Relaxed structures from a DFT study of interstitial O near the interface of Si4O5N2 on Si(001)

They can include metastable forms and reference structures, such as a clean host or a free molecule. Learned potentials proposed many of the starting structures, and made any amorphous part.

A periodic cell (H6N22O55Si154, charge -1, net moment 1 μB), relaxed in r2SCAN:
237
Lattice="11.5491 0 0 0 11.5491 0 -0.5436 -0.5228 28.8671" pbc="T T T"
O 10.905 7.295 0.168
O 0.382 11.345 0.294
O 3.295 11.32 0.318
Si 10.288 11.414 0.499
Si 2.19 3.554 0.636
Si 9.294 3.844 0.563
O 5.136 6.022 0.581
Si 4.564 7.535 0.639
Si 4.94 11.253 0.608
Si 5.191 3.279 0.812
Si 9.457 7.449 1
Si 2.264 7.584 1.006
Si 1.835 11.347 1.111
Si 9.554 1.787 1.806
O 5.55 8.07 1.823
Si 5.46 5.231 2.024
Si 1.784 5.518 2.009
Si 9.543 9.576 1.961
Si 5.479 1.453 2.123
Si 1.828 1.824 2.218
Si 9.365 5.514 2.222
Si 5.528 9.661 2.271
Si 1.808 9.418 2.369
Si 7.576 1.713 3.256
Si 11.346 1.851 3.405
Si 7.377 5.596 3.41
Si 11.394 5.551 3.417
Si 7.606 9.645 3.384
Si 3.638 5.551 3.493
Si 11.331 9.448 3.509
Si 3.688 1.717 3.616
Si 3.682 9.559 3.725
Si 7.487 3.64 4.728
Si 7.487 7.6 4.698
Si 7.574 -0.074 4.813
Si 11.347 7.489 4.805
Si 11.356 11.44 4.779
Si 3.69 3.676 4.904
Si 11.37 3.695 4.852
Si 3.688 7.503 4.859
Si 3.634 11.44 5.038
Si 9.398 7.521 6.13
Si 1.739 3.671 6.229
Si 5.633 3.659 6.208
Si 9.406 3.689 6.156
Si 1.728 7.522 6.178
Si 5.627 7.541 6.173
Si 1.662 11.424 6.246
Si 5.647 11.415 6.213
Si 9.469 11.432 6.189
Si 5.638 5.613 7.544
Si 9.411 5.618 7.534
Si 1.704 9.463 7.527
Si 5.602 9.465 7.537
Si 9.435 9.466 7.507
Si 1.719 1.769 7.606
Si 5.617 1.754 7.588
Si 9.447 1.782 7.567
Si 1.738 5.616 7.57
Si 3.673 1.738 8.919
Si 7.528 1.747 8.94
Si 3.69 5.618 8.911
Si 7.523 5.616 8.94
Si 11.348 5.619 8.919
Si 3.642 9.479 8.867
Si 7.518 9.471 8.897
Si 11.354 9.471 8.896
Si 11.36 1.765 8.953
Si -0.177 -0.177 10.306
Si 3.655 -0.185 10.282
Si 7.503 -0.18 10.306
Si -0.178 3.682 10.288
Si 3.678 3.663 10.258
Si 7.512 3.672 10.273
Si -0.174 7.573 10.267
Si 3.654 7.579 10.253
Si 7.519 7.566 10.272
Si 1.766 3.64 11.635
Si 9.432 3.627 11.608
Si 5.588 3.678 11.631
Si 5.576 7.643 11.612
Si 9.456 7.593 11.612
Si 1.762 -0.192 11.688
Si 5.556 -0.162 11.67
Si 9.438 -0.197 11.655
Si 1.744 7.539 11.658
Si 9.488 5.604 12.824
Si 5.522 5.681 12.863
Si 9.407 1.717 13.01
Si 5.539 1.764 13.033
Si 1.761 5.564 12.97
Si 1.739 1.736 13.059
Si 1.801 9.44 13.085
Si 5.623 9.512 13.105
Si 9.453 9.468 13.074
Si 7.525 5.767 14.025
Si -0.21 5.392 14.246
Si 3.684 5.665 14.347
Si -0.226 1.6 14.377
Si 7.473 1.709 14.378
Si -0.153 9.373 14.414
Si 3.649 1.811 14.473
Si 3.725 9.467 14.516
Si 7.562 9.615 14.515
Si 7.355 3.855 15.266
Si -0.116 7.303 15.542
Si 7.542 7.53 15.579
Si 11.155 3.498 15.693
Si -0.178 -0.283 15.821
Si 3.717 -0.111 15.825
Si 3.64 3.812 15.809
Si 3.748 7.5 15.879
Si 7.624 -0.024 16.058
Si 9.068 3.821 16.758
Si 5.676 4.452 16.782
Si 9.487 7.037 16.779
Si 5.794 6.8 16.946
H 1.711 1.63 17.004
Si 1.706 6.941 16.974
Si 1.744 0.132 17.058
Si 5.574 -0.04 17.306
N 9.324 5.379 17.43
Si 9.68 -0.055 17.492
Si 2.332 4.684 17.616
O 8.295 2.713 17.752
O 1.331 7.921 18.233
O 5.38 10.119 18.212
O 6.093 3.964 18.321
N 5.637 1.355 18.41
N 9.74 7.609 18.402
O 9.447 10.185 18.422
O 10.18 1.088 18.547
O 1.49 3.546 18.506
O 6.32 6.972 18.491
Si 6.901 2.586 18.6
O 3.293 4.95 18.982
Si 9.721 5.992 18.963
Si 1.8 -0.064 19.415
Si 9.384 8.916 19.42
O 11.167 5.521 19.511
O 3.415 8.687 19.519
Si 4.42 9.961 19.547
N 3.555 -0.093 19.61
Si 1.804 8.43 19.693
Si 4.509 1.34 19.769
Si 2.427 3.801 19.878
Si 7.145 7.052 19.886
N 0.99 1.237 20.026
N 7.794 8.657 20.024
Si 10.892 1.23 20.059
O 7.379 2.323 20.111
N 8.495 5.915 20.134
N 1.179 9.972 20.09
N 3.528 2.636 20.517
O 1.334 7.238 20.733
O 10.382 8.967 20.742
O 7.502 -0.295 20.806
O 5.395 9.682 20.813
O 10.421 -0.091 20.923
O 10.134 2.441 20.89
Si 0.468 5.842 20.859
H 6.142 6.81 20.923
O 1.541 4.602 21.029
Si 6.997 9.741 21.064
Si 7.003 1.194 21.24
Si -0.144 10.202 21.167
N 5.319 1.176 21.343
Si 9.023 5.635 21.737
H 2.799 0.672 22.043
Si 3.831 1.702 22.035
N 10.751 5.899 22.056
Si 9.251 2.637 22.236
O 8.655 4.143 22.228
O 7.955 1.662 22.461
O 8.092 6.67 22.577
O 7.306 9.263 22.603
O 0.484 10.393 22.678
Si 7.223 7.809 23.309
O 5.634 7.419 23.365
O 3.936 2.094 23.63
O 10.153 2.42 23.558
H 1.343 4.854 23.693
Si 10.952 6.171 23.738
O 10.774 7.752 24.102
Si 0.991 10.909 24.142
O 2.507 -0.048 24.337
N 0.857 5.477 24.325
O 3.217 8.09 24.334
H 7.088 4.369 24.35
O 9.651 5.529 24.485
O 0.055 0.563 24.678
Si 4.699 7.514 24.679
Si 3.57 1.066 24.875
Si 10.474 1.676 24.941
N 7.822 7.751 24.92
N 0.874 9.499 25.12
N 7.109 4.954 25.175
Si 8.381 6.094 25.317
O 4.9 0.292 25.401
O 4.594 6.032 25.374
Si 10.904 8.774 25.355
O 9.778 9.926 25.448
Si 2.188 8.515 25.536
O 9.196 0.937 25.621
N 5.368 8.625 25.813
O 10.97 2.812 25.973
Si 1.349 5.567 25.971
Si 7.049 8.839 26.025
N 7.258 10.562 26.014
O 3.023 1.966 26.113
Si 5.729 5.151 26.163
O 1.815 7.095 26.232
Si 8.884 11.028 26.244
O 2.477 4.49 26.41
Si 5.914 -0.069 26.63
O 2.952 9.398 26.645
O 10.884 7.941 26.742
N 5.093 3.679 26.79
N 8.865 6.176 26.946
Si 3.397 3.291 27
N 0 5.275 27.01
Si 4.444 9.11 27.16
O 6.48 1.302 27.289
Si -0.405 3.634 27.339
O 6.286 6.04 27.418
Si 10.454 6.53 27.427
O 7.437 8.395 27.55
O 9.197 11.013 27.843
Si 6.075 2.756 27.915
Si 7.616 6.81 27.943
N 5.088 10.549 27.867
O 0.718 2.839 28.181
O 4.361 7.898 28.212
O 9.895 3.617 28.336
O 7.432 3.444 28.465
H 1.199 7.309 28.521
N 3.186 2.978 28.718

A periodic cell (H6N22O55Si154), relaxed in r2SCAN:
237
Lattice="11.5491 0 0 0 11.5491 0 -0.5436 -0.5228 28.8671" pbc="T T T"
O 10.908 7.296 0.17
O 0.385 11.347 0.295
O 3.297 11.323 0.32
Si 10.291 11.415 0.496
Si 2.19 3.555 0.636
Si 9.294 3.845 0.56
O 5.141 6.024 0.581
Si 4.567 7.537 0.638
Si 4.942 11.255 0.606
Si 5.192 3.279 0.81
Si 9.459 7.449 0.998
Si 2.267 7.584 1.003
Si 1.838 11.348 1.109
Si 9.557 1.788 1.803
O 5.55 8.069 1.828
Si 5.464 5.232 2.022
Si 1.787 5.521 2.009
Si 9.546 9.577 1.957
Si 5.482 1.454 2.122
Si 1.83 1.824 2.218
Si 9.369 5.515 2.221
Si 5.531 9.663 2.268
Si 1.812 9.418 2.366
Si 7.579 1.714 3.252
Si 11.349 1.852 3.401
Si 7.38 5.597 3.407
Si 11.397 5.552 3.415
Si 7.609 9.647 3.38
Si 3.642 5.553 3.491
Si 11.334 9.448 3.505
Si 3.692 1.717 3.614
Si 3.685 9.56 3.723
Si 7.49 3.641 4.722
Si 7.492 7.603 4.693
Si 7.577 -0.073 4.808
Si 11.374 3.696 4.847
Si 11.351 7.491 4.801
Si 11.36 11.44 4.774
Si 3.694 3.677 4.9
Si 3.693 7.506 4.857
Si 3.637 11.441 5.036
Si 9.41 3.69 6.149
Si 9.402 7.523 6.124
Si 1.743 3.672 6.223
Si 5.637 3.659 6.202
Si 1.733 7.524 6.173
Si 5.634 7.544 6.17
Si 1.666 11.425 6.242
Si 5.652 11.415 6.208
Si 9.473 11.432 6.182
Si 5.641 5.613 7.536
Si 9.415 5.619 7.525
Si 1.71 9.463 7.523
Si 5.609 9.469 7.537
Si 9.441 9.468 7.5
Si 1.724 1.77 7.6
Si 5.62 1.754 7.582
Si 9.451 1.783 7.558
Si 1.743 5.617 7.563
Si 3.677 1.735 8.913
Si 7.534 1.747 8.931
Si 11.363 1.764 8.944
Si 3.694 5.618 8.903
Si 7.528 5.618 8.93
Si 11.351 5.62 8.909
Si 3.649 9.478 8.864
Si 7.53 9.475 8.895
Si 11.36 9.471 8.888
Si 3.685 3.661 10.248
Si 3.661 7.575 10.247
Si -0.167 -0.177 10.297
Si 3.664 -0.186 10.277
Si 7.512 -0.172 10.305
Si -0.174 3.682 10.274
Si 7.511 3.674 10.259
Si -0.168 7.574 10.256
Si 7.522 7.566 10.264
Si 1.768 3.637 11.62
Si 9.435 3.629 11.591
Si 5.593 3.68 11.625
Si 1.749 7.54 11.649
Si 5.584 7.647 11.607
Si 9.463 7.604 11.599
Si 1.77 -0.202 11.68
Si 5.565 -0.163 11.665
Si 9.456 -0.201 11.652
Si 9.465 5.608 12.8
Si 5.519 5.684 12.853
Si 1.755 1.733 13.04
Si 9.387 1.73 13.002
Si 5.537 1.765 13.022
Si 1.772 5.559 12.953
Si 1.807 9.433 13.084
Si 5.627 9.516 13.102
Si 9.456 9.466 13.077
Si 7.524 5.777 14.027
Si -0.209 5.411 14.221
Si 3.687 5.677 14.343
Si -0.208 1.521 14.358
Si 7.466 1.691 14.382
Si -0.148 9.35 14.409
Si 3.655 1.805 14.47
Si 3.729 9.474 14.512
Si 7.563 9.617 14.514
Si 7.351 3.846 15.236
Si 10.951 3.455 15.521
Si -0.115 7.29 15.562
Si 7.546 7.535 15.584
Si 3.711 -0.109 15.829
Si 3.656 3.817 15.786
Si -0.187 11.223 15.839
Si 3.757 7.512 15.877
Si 7.614 -0.032 16.068
Si 9.024 3.828 16.805
Si 5.687 4.47 16.788
Si 9.482 7.04 16.793
H 1.667 1.637 16.969
Si 5.799 6.816 16.955
Si 1.725 6.955 16.979
Si 1.735 0.139 17.058
Si 5.561 -0.043 17.315
N 9.315 5.375 17.444
Si 9.666 -0.061 17.502
Si 2.388 4.711 17.631
O 8.266 2.708 17.758
O 1.326 7.929 18.23
O 5.368 10.116 18.215
O 6.084 3.966 18.319
N 5.618 1.354 18.414
N 9.732 7.608 18.41
O 9.434 10.181 18.429
O 10.166 1.094 18.541
O 1.511 3.568 18.47
O 6.323 6.973 18.496
Si 6.871 2.579 18.617
O 3.319 4.951 19.004
Si 9.712 5.994 18.982
Si 1.791 -0.062 19.42
Si 9.373 8.915 19.434
O 11.161 5.518 19.508
O 3.406 8.684 19.521
N 3.542 -0.098 19.61
Si 4.411 9.957 19.555
Si 1.796 8.433 19.698
Si 4.495 1.333 19.781
Si 2.423 3.795 19.877
Si 7.136 7.051 19.903
N 0.981 1.253 20.004
N 7.784 8.656 20.034
Si 10.881 1.235 20.059
O 7.36 2.325 20.12
N 8.485 5.912 20.142
N 1.168 9.976 20.087
N 3.518 2.631 20.517
O 1.326 7.235 20.727
O 10.375 8.967 20.749
O 7.491 -0.293 20.807
O 5.387 9.682 20.817
O 10.419 -0.09 20.915
O 10.118 2.441 20.888
Si 0.459 5.84 20.863
H 6.123 6.805 20.929
O 1.53 4.595 21.015
Si 6.989 9.743 21.076
Si -0.15 10.202 21.175
N 5.306 1.171 21.349
Si 6.991 1.192 21.253
Si 9.017 5.635 21.751
H 2.78 0.68 22.041
Si 3.82 1.702 22.047
N 10.746 5.898 22.057
Si 9.244 2.638 22.244
O 8.645 4.142 22.231
O 7.947 1.662 22.467
O 8.085 6.681 22.571
O 7.301 9.27 22.611
O 0.484 10.397 22.677
Si 7.219 7.814 23.318
O 5.631 7.424 23.366
O 3.93 2.096 23.635
O 10.152 2.42 23.557
H 1.311 4.815 23.71
Si 10.951 6.172 23.742
O 10.776 7.753 24.102
Si 0.992 10.91 24.147
O 2.508 -0.048 24.335
N 0.856 5.478 24.324
O 3.216 8.095 24.333
H 7.087 4.364 24.357
O 9.643 5.531 24.477
O 0.055 0.566 24.672
Si 4.696 7.517 24.681
Si 3.568 1.065 24.883
Si 10.475 1.677 24.943
N 7.821 7.752 24.924
N 0.873 9.501 25.12
N 7.106 4.955 25.176
Si 8.378 6.093 25.321
O 4.902 0.295 25.401
O 4.591 6.035 25.375
Si 10.902 8.776 25.357
O 9.777 9.927 25.444
Si 2.187 8.517 25.537
O 9.197 0.939 25.621
N 5.367 8.627 25.814
O 10.976 2.814 25.97
Si 1.349 5.568 25.972
Si 7.048 8.841 26.03
N 7.258 10.564 26.014
O 3.02 1.963 26.119
Si 5.726 5.153 26.164
O 1.812 7.096 26.229
Si 8.885 11.03 26.243
O 2.475 4.488 26.407
Si 5.917 -0.067 26.63
O 2.95 9.398 26.647
O 10.883 7.943 26.743
N 5.091 3.68 26.79
N 8.865 6.175 26.948
Si 3.396 3.292 27.001
N 0 5.276 27.011
Si 4.443 9.113 27.16
O 6.483 1.305 27.288
Si -0.404 3.635 27.339
O 6.285 6.043 27.418
Si 10.455 6.531 27.428
O 7.438 8.396 27.553
O 9.2 11.013 27.842
Si 6.075 2.758 27.913
Si 7.615 6.811 27.943
N 5.089 10.553 27.866
O 0.715 2.84 28.184
O 4.365 7.904 28.216
O 9.892 3.615 28.331
O 7.428 3.448 28.47
H 1.202 7.307 28.517
N 3.185 2.98 28.72

A periodic cell (H6N22O55Si154, charge -2), relaxed in r2SCAN:
237
Lattice="11.5491 0 0 0 11.5491 0 -0.5436 -0.5228 28.8671" pbc="T T T"
O 10.907 7.298 0.161
O 3.295 11.325 0.315
O 0.384 11.351 0.295
Si 10.288 11.415 0.504
Si 2.195 3.56 0.639
Si 9.297 3.846 0.559
O 5.136 6.028 0.58
Si 4.567 7.542 0.637
Si 4.941 11.258 0.604
Si 5.192 3.283 0.811
Si 9.46 7.453 0.995
Si 2.268 7.591 1.008
Si 1.837 11.353 1.112
Si 9.558 1.792 1.808
O 5.556 8.077 1.818
Si 5.463 5.236 2.025
Si 1.791 5.525 2.013
Si 9.548 9.578 1.965
Si 5.482 1.458 2.122
Si 1.833 1.83 2.222
Si 9.371 5.519 2.219
Si 5.532 9.668 2.27
Si 1.812 9.425 2.372
Si 7.578 1.719 3.259
Si 11.35 1.857 3.408
Si 7.382 5.602 3.41
Si 11.398 5.556 3.42
Si 7.609 9.651 3.388
Si 3.645 5.558 3.499
Si 11.336 9.452 3.514
Si 3.693 1.722 3.62
Si 3.687 9.565 3.727
Si 7.49 3.647 4.732
Si 7.492 7.606 4.703
Si 7.578 -0.068 4.817
Si 11.352 7.494 4.811
Si 11.359 11.445 4.784
Si 3.695 3.682 4.909
Si 11.374 3.701 4.856
Si 3.695 7.512 4.867
Si 3.638 11.445 5.044
Si 9.403 7.528 6.137
Si 9.472 -0.111 6.195
Si 1.742 3.678 6.235
Si 5.638 3.667 6.215
Si 9.41 3.696 6.162
Si 1.733 7.53 6.185
Si 5.634 7.551 6.183
Si 5.652 11.423 6.22
Si 1.666 11.431 6.252
Si 9.416 5.624 7.542
Si 1.707 9.47 7.537
Si 9.439 9.472 7.516
Si 1.721 1.776 7.614
Si 5.621 1.762 7.596
Si 9.451 1.789 7.574
Si 1.742 5.623 7.578
Si 5.643 5.622 7.553
Si 5.61 9.477 7.551
Si 3.675 1.747 8.927
Si 7.531 1.756 8.948
Si 3.693 5.626 8.92
Si 11.353 5.625 8.93
Si 3.645 9.489 8.878
Si 7.527 9.482 8.914
Si 11.357 9.479 8.909
Si 11.363 1.775 8.964
Si 7.529 5.623 8.95
Si -0.175 -0.167 10.319
Si 3.656 -0.174 10.294
Si 7.518 -0.166 10.324
Si -0.176 3.69 10.303
Si 3.678 3.672 10.269
Si 7.517 3.678 10.283
Si -0.173 7.579 10.279
Si 3.655 7.588 10.263
Si 7.524 7.573 10.285
Si 9.433 3.64 11.624
Si 5.59 3.677 11.638
Si 5.576 7.638 11.622
Si 9.458 7.6 11.629
Si 1.762 -0.174 11.703
Si 5.563 -0.162 11.675
Si 9.45 -0.159 11.685
Si 1.768 3.651 11.651
Si 1.746 7.545 11.672
Si 9.488 5.614 12.846
Si 5.51 5.675 12.876
Si 5.552 1.759 13.038
Si 1.739 5.574 12.99
Si 1.733 1.751 13.083
Si 9.451 1.752 13.06
Si 1.798 9.453 13.093
Si 5.619 9.509 13.11
Si 9.452 9.487 13.077
Si 7.511 5.757 14.033
Si -0.228 5.392 14.276
Si 7.485 1.726 14.382
Si 3.668 5.632 14.359
Si -0.16 9.419 14.418
Si -0.196 1.744 14.467
Si 3.663 1.81 14.469
Si 3.722 9.44 14.527
Si 7.558 9.612 14.518
Si 7.373 3.857 15.302
Si -0.13 7.345 15.523
Si 7.519 7.525 15.583
Si -0.165 -0.221 15.811
Si 3.73 -0.125 15.814
Si 3.609 3.78 15.836
Si -0.14 3.619 15.91
Si 3.711 7.463 15.888
Si 7.636 -0.02 16.051
Si 9.149 3.813 16.73
Si 5.651 4.429 16.794
Si 9.48 7.046 16.762
Si 5.767 6.78 16.945
Si 1.661 6.86 16.954
Si 1.765 0.104 17.063
H 1.783 1.601 17.056
Si 5.588 -0.045 17.296
N 9.32 5.391 17.416
Si 9.698 -0.045 17.49
Si 1.966 4.476 17.454
O 8.321 2.723 17.744
O 1.343 7.825 18.247
O 5.398 10.114 18.209
O 6.096 3.958 18.336
N 5.654 1.35 18.399
N 9.737 7.616 18.389
O 9.459 10.191 18.419
O 6.304 6.97 18.49
O 10.193 1.085 18.564
Si 6.927 2.588 18.584
O 1.323 3.39 18.585
O 3.099 4.869 18.788
Si 9.723 5.999 18.943
Si 1.809 -0.106 19.417
Si 9.39 8.917 19.409
O 11.164 5.531 19.509
O 3.426 8.673 19.502
Si 4.429 9.95 19.534
N 3.566 -0.105 19.604
Si 4.508 1.344 19.743
Si 1.819 8.384 19.681
Si 2.377 3.78 19.812
Si 7.147 7.055 19.87
N 7.798 8.66 20.014
N 0.989 1.15 20.091
Si 10.895 1.196 20.076
O 7.399 2.315 20.099
N 8.5 5.922 20.124
N 1.187 9.925 20.076
N 3.515 2.64 20.478
O 10.387 8.943 20.735
O 7.493 -0.295 20.811
O 1.352 7.223 20.759
O 5.395 9.67 20.81
O 10.397 -0.128 20.928
O 10.148 2.414 20.912
Si 0.48 5.829 20.851
H 6.159 6.815 20.924
O 1.546 4.59 21.018
Si 6.997 9.738 21.054
Si -0.135 10.182 21.147
Si 6.997 1.199 21.227
N 5.315 1.195 21.326
Si 9.029 5.632 21.72
H 2.794 0.686 22.031
Si 3.82 1.722 22.002
N 10.755 5.891 22.051
Si 9.243 2.632 22.234
O 8.657 4.142 22.216
O 7.942 1.665 22.46
O 8.1 6.657 22.584
O 7.308 9.257 22.596
O 0.496 10.377 22.664
Si 7.227 7.804 23.297
O 5.637 7.413 23.363
O 3.93 2.105 23.609
O 10.128 2.429 23.575
H 1.373 4.894 23.674
Si 10.953 6.168 23.727
O 10.771 7.751 24.096
Si 0.994 10.906 24.121
O 2.507 -0.044 24.33
H 7.088 4.376 24.344
N 0.859 5.478 24.321
O 3.219 8.089 24.33
O 9.66 5.527 24.493
O 0.05 0.557 24.655
Si 4.701 7.515 24.674
Si 3.571 1.077 24.852
Si 10.476 1.672 24.938
N 7.821 7.752 24.914
N 0.876 9.501 25.112
N 7.112 4.955 25.173
Si 8.384 6.097 25.31
Si 10.906 8.773 25.346
O 4.902 0.303 25.389
O 4.597 6.035 25.375
Si 2.188 8.516 25.53
O 9.778 9.922 25.45
O 9.207 0.936 25.638
N 5.367 8.629 25.807
O 10.992 2.799 25.974
Si 1.35 5.569 25.965
Si 7.049 8.842 26.016
N 7.258 10.566 26.009
O 3.028 1.972 26.099
Si 5.733 5.154 26.16
O 1.819 7.095 26.231
Si 8.886 11.025 26.248
O 2.478 4.494 26.41
Si 5.912 -0.064 26.619
O 2.952 9.398 26.64
O 10.89 7.941 26.735
N 5.095 3.682 26.788
N 8.865 6.18 26.941
Si 3.399 3.292 26.994
N 0 5.275 27.004
Si 4.444 9.114 27.154
O 6.479 1.306 27.284
Si -0.401 3.633 27.335
O 6.289 6.042 27.417
Si 10.456 6.532 27.42
O 7.435 8.399 27.542
O 9.193 11.002 27.848
Si 6.075 2.758 27.913
Si 7.619 6.815 27.938
N 5.086 10.556 27.859
O 0.716 2.845 28.191
O 4.364 7.902 28.208
O 9.889 3.615 28.321
O 7.431 3.445 28.466
H 1.202 7.313 28.522
N 3.187 2.98 28.713

A periodic cell (H6N22O55Si154, charge -1, net moment 1 μB), relaxed in r2SCAN:
237
Lattice="11.5491 0 0 0 11.5491 0 -0.5436 -0.5228 28.8671" pbc="T T T"
O 10.903 7.284 0.15
O 0.397 11.337 0.272
O 3.299 11.315 0.303
Si 10.303 11.408 0.49
Si 2.195 3.551 0.647
Si 9.291 3.832 0.57
O 5.149 6.014 0.581
Si 4.566 7.522 0.644
Si 4.939 11.241 0.623
Si 5.197 3.277 0.823
Si 9.46 7.438 0.998
Si 2.267 7.579 1.004
Si 1.842 11.342 1.105
Si 9.553 1.775 1.799
O 5.551 8.066 1.821
Si 9.544 9.573 1.948
Si 5.468 5.228 2.032
Si 1.781 5.516 2.008
Si 5.48 1.447 2.124
Si 1.829 1.818 2.216
Si 9.364 5.507 2.223
Si 5.528 9.655 2.28
Si 1.812 9.416 2.366
Si 7.577 1.714 3.248
Si 11.346 1.848 3.397
Si 7.379 5.601 3.412
Si 11.392 5.553 3.413
Si 7.61 9.645 3.38
Si 3.638 5.552 3.491
Si 11.331 9.447 3.502
Si 3.689 1.718 3.615
Si 3.681 9.557 3.729
Si 7.481 3.643 4.725
Si 7.49 7.604 4.701
Si 7.576 -0.071 4.808
Si 11.366 3.696 4.844
Si 11.344 7.49 4.804
Si 11.355 11.439 4.774
Si 3.684 3.68 4.902
Si 3.685 7.504 4.865
Si 3.634 11.442 5.04
Si 9.403 3.697 6.147
Si 9.398 7.524 6.13
Si 9.469 -0.113 6.184
Si 1.732 3.68 6.223
Si 5.628 3.673 6.203
Si 1.723 7.527 6.179
Si 5.627 7.551 6.175
Si 1.659 11.428 6.245
Si 5.649 11.422 6.212
Si 5.63 5.621 7.541
Si 9.41 5.622 7.529
Si 1.698 9.467 7.526
Si 5.604 9.476 7.54
Si 9.434 9.47 7.497
Si 1.711 1.779 7.599
Si 5.609 1.769 7.578
Si 9.443 1.793 7.553
Si 1.73 5.622 7.567
Si 3.665 1.756 8.909
Si 7.523 1.769 8.922
Si 11.35 1.781 8.946
Si 3.682 5.631 8.909
Si 7.52 5.626 8.934
Si 11.342 5.626 8.919
Si 3.637 9.489 8.865
Si 7.528 9.481 8.896
Si 11.345 9.481 8.894
Si -0.192 -0.16 10.297
Si 3.645 -0.167 10.268
Si 7.509 -0.156 10.284
Si -0.186 3.695 10.292
Si 3.67 3.678 10.258
Si 7.508 3.684 10.271
Si -0.188 7.583 10.266
Si 3.645 7.59 10.253
Si 7.519 7.574 10.271
Si 5.561 -0.155 11.627
Si 9.424 3.647 11.615
Si 1.757 3.659 11.636
Si 5.583 3.69 11.626
Si 1.733 7.559 11.648
Si 9.449 7.6 11.62
Si 5.571 7.654 11.601
Si 1.747 -0.167 11.667
Si 9.429 -0.147 11.651
Si 9.478 5.613 12.852
Si 5.516 5.697 12.856
Si 5.557 1.748 12.995
Si 9.421 1.752 13.041
Si 1.741 5.59 12.967
Si 9.408 9.508 13.039
Si 1.733 1.751 13.052
Si 1.785 9.47 13.058
Si 5.615 9.539 13.076
Si 7.503 5.776 14.043
Si -0.216 5.437 14.276
Si 3.671 5.681 14.33
Si -0.196 9.448 14.345
Si -0.207 1.691 14.425
Si 7.462 1.719 14.378
Si 3.673 1.793 14.415
Si 3.718 9.492 14.481
Si 7.535 9.628 14.51
Si 7.311 3.854 15.279
Si -0.199 7.418 15.482
Si 7.496 7.552 15.591
Si 3.64 3.77 15.725
Si -0.209 -0.252 15.803
Si 3.72 -0.101 15.818
Si -0.291 3.571 15.836
Si 3.746 7.542 15.838
Si 7.606 -0.02 16.06
Si 9.045 3.845 16.738
Si 5.618 4.445 16.802
Si 9.451 7.09 16.77
Si 5.753 6.799 16.949
Si 1.648 7.224 16.864
Si 1.721 0.125 17.036
H 1.67 1.62 17.008
Si 1.724 4.101 17.071
Si 5.564 -0.048 17.314
N 9.246 5.425 17.388
O 1.679 5.696 17.444
Si 9.668 -0.054 17.479
O 8.293 2.752 17.789
O 1.324 8.206 18.13
O 5.344 10.102 18.216
N 5.639 1.332 18.449
O 6.032 3.946 18.352
N 9.764 7.609 18.422
O 10.236 1.095 18.549
O 2.035 3.436 18.527
O 6.253 6.979 18.512
O 9.475 10.214 18.465
Si 6.89 2.591 18.613
Si 9.656 5.975 18.929
Si 1.826 -0.06 19.393
O 11.057 5.354 19.448
Si 9.382 8.917 19.425
N 3.548 -0.114 19.629
O 3.392 8.662 19.593
Si 4.413 9.928 19.56
Si 1.768 8.436 19.662
Si 4.535 1.3 19.816
Si 7.111 7.054 19.886
N 1.02 1.438 20.024
N 7.791 8.65 20.015
Si 10.841 1.296 20.059
O 7.396 2.312 20.119
Si 1.918 2.967 20.064
N 8.447 5.903 20.116
N 1.173 10.02 20.128
O 1.299 7.089 20.532
N 3.474 2.483 20.629
O 7.562 -0.314 20.805
Si 0.417 5.678 20.752
O 10.362 9.012 20.772
O 5.407 9.695 20.816
O 10.539 -0.019 20.944
O 10.135 2.497 20.898
O 1.326 4.289 20.913
H 6.122 6.836 20.942
Si 7.011 9.734 21.067
Si 7.051 1.17 21.24
Si -0.141 10.199 21.217
N 5.375 1.129 21.364
Si 9.005 5.638 21.715
N 10.749 5.864 22.002
H 2.94 0.449 22.125
Si 3.889 1.565 22.105
O 8.621 4.152 22.231
Si 9.248 2.667 22.268
O 7.997 1.642 22.464
O 8.098 6.692 22.549
O 7.314 9.266 22.604
O 0.483 10.382 22.713
Si 7.227 7.81 23.313
O 5.638 7.422 23.361
O 10.179 2.438 23.56
O 3.944 2.028 23.667
H 1.275 4.744 23.714
Si 10.96 6.159 23.694
O 10.801 7.746 24.046
Si 0.99 10.892 24.192
H 7.069 4.377 24.315
N 0.856 5.458 24.296
O 3.221 8.083 24.331
O 2.503 -0.078 24.388
O 9.648 5.537 24.443
O 0.056 0.565 24.672
Si 4.703 7.504 24.682
Si 3.574 1.023 24.935
N 7.833 7.741 24.914
Si 10.471 1.672 24.95
N 0.871 9.476 25.138
N 7.106 4.944 25.151
Si 8.383 6.076 25.307
Si 10.896 8.746 25.329
O 4.907 0.249 25.426
O 4.597 6.015 25.358
O 9.783 9.912 25.412
Si 2.193 8.495 25.543
O 9.186 0.917 25.585
N 5.374 8.608 25.816
O 10.961 2.796 25.985
Si 1.344 5.54 25.955
Si 7.055 8.82 26.03
N 7.267 10.541 26.017
O 3.024 1.938 26.148
Si 5.73 5.132 26.153
O 1.808 7.068 26.21
Si 8.893 11.009 26.232
O 2.475 4.46 26.375
O 2.959 9.375 26.648
Si 5.929 -0.095 26.658
O 10.865 7.901 26.7
N 5.095 3.662 26.78
N 8.864 6.138 26.932
Si 3.4 3.283 27.014
N 0.003 5.252 26.999
Si 4.452 9.09 27.171
O 6.485 1.288 27.294
Si -0.399 3.617 27.356
O 6.289 6.025 27.4
Si 10.45 6.501 27.417
O 7.453 8.368 27.544
O 9.228 11.005 27.82
Si 6.079 2.745 27.922
Si 7.622 6.78 27.942
N 5.1 10.523 27.881
O 0.736 2.827 28.177
O 4.367 7.867 28.203
O 7.445 3.435 28.443
O 9.905 3.61 28.35
H 1.202 7.308 28.517
N 3.192 2.988 28.725
